formula; space group; system; functional; energy of adsorption of CO from the D4-corrected HSE06 hybrid functional [eV]
(001)-oriented Ag3F7Mn surface; P4/mnc, no. 128; slab: large; the study of adsorption in HSE06+D4 (starting from r2SCAN+rVV10's structures); -1.06